DFT results

We ran PBE on NaLiAl2O4 (C2/m) (+1.2% shear strain between [001] and [010]) and found that its calculated smallest direct gap is 5.663 eV.
We ran LDA on NiAs-type MoN (P6<sub>3</sub>/mmc, no. 194) (+0.5% isotropic strain within the (0001) plane) and found that its electronic density of states near the Fermi level (within about 0.2 eV) is 0.465 states/eV per atom and its Fermi velocity averaged over the Fermi surface is 6.955 10⁵ m/s.
When Ir8GeSi7 (R3) is calculated with PBEsol, the volume per atom is 13 Å³/atom.
When TiVGa5 (Pmc21) is calculated with PET-OMAD-S (machine-learned potential), the bulk modulus B is 104 GPa.
When Hf2SSe2Te (P3m1) (at 1.5 GPa) is calculated with PBE+D3(BJ), the lattice parameter a is 3.679 Å, the cell parameter along the c axis is 12.08 Å, the calculated density is 7.911 g/cc, the nearest-neighbor distance averaged over all atoms is 2.647 Å, the shortest center-to-vertex distance in the Hf coordination polyhedron is 2.541 Å and the longest Hf–X distance (X = first-shell neighbor) is 2.863 Å.
We ran r2SCAN on HfNbO6Sr2 (P4/mmm, #123) (at a pressure of 3 GPa) and found that its lattice parameter a is 4.054 Å, its cell parameter along the c axis is 8.124 Å, its calculated density is 6.747 g/cc, its nearest-neighbor distance averaged over all atoms is 2.187 Å, its shortest center-to-vertex distance in the O coordination polyhedron is 2.006 Å and its longest O–X distance (X = first-shell neighbor) is 2.057 Å.
When a free-standing 2D crystal of ordered SnS<sub>1.8</sub>Se<sub>0.2</sub> (biaxial strain ε<sub>∥</sub> = +2%) is calculated with PBEsol (remark: doubtful), the ionisation energy is 6.5 eV.
We ran PET-OMat-S (machine-learned potential) on L12 Fe<sub>3</sub>Pt (Pm-3m, no. 221) and found that its formation energy is -0.1 eV per atom.